1. cubic InHf3N4 (Pm-3m, no. 221): MACE-MPA-0 (machine-learned potential) bulk modulus 264 GPa
2. body-centered cubic Mo: GGA-PBEsol bulk modulus 282 GPa [expt.: bulk modulus = 261 GPa (bcc)]
3. tetragonal ordered CaZr0.5Ti0.5O3 (P4mm, no. 99): GGA-PBEsol bulk modulus 115 GPa
4. trigonal Nb3CN2 (P-3m1, no. 164): MACE-MPA-0 (machine-learned potential) bulk modulus 321 GPa
5. cubic AlMg3 (Pm-3m, no. 221): r2SCAN+rVV10 bulk modulus 49 GPa
6. orthorhombic B7N2P3As2 (Imm2, no. 44): PET-OMat-S (machine-learned potential) bulk modulus 170 GPa
7. rock-salt RbF (Fm-3m): LDA bulk modulus 38 GPa [expt.: bulk modulus = 26.2 GPa (rocksalt, 293 K)]
8. monoclinic ZnHg4CdSe6 (Cm, no. 8): GGA-PBEsol bulk modulus 53 GPa
9. hexagonal BP (P-6m2, no. 187): LDA bulk modulus 74 GPa [expt.: BP (F-43m): bulk modulus = 169 GPa]
10. graphite (C) (P63/mmc): LDA bulk modulus 164 GPa [expt.: bulk modulus = 34 GPa (graphite, crystalline graphite)]
11. tetragonal Co3Mn (P4/mmm, no. 123): PET-OMat-S (machine-learned potential) bulk modulus 148 GPa
12. CoPtCu6 (P-6m2): MACE-MPA-0 (machine-learned potential) bulk modulus 150 GPa